Calculated properties

the reaction CH2CHCHC* + O* → CHCHCHC* + OH* on Ru(10-11)
functional: r2SCAN+rVV10//rev-vdW-DF2
remark: not checked against measurements
reaction energy (each species adsorbed separately): 0.10 eV

Mo(110) with 0.9 I per nm² on its terrace, etch step *MoI + *I → MoI2(g) (the Mo is an adatom, and takes I from the terrace), 1.12 nm² cell
functional: rev-vdW-DF2//r2SCAN+rVV10
remark: not checked against measurements; the open-shell product is less sure
reaction energy (to the separated products): 7.06 eV
desorption energy of the gaseous product: 6.96 eV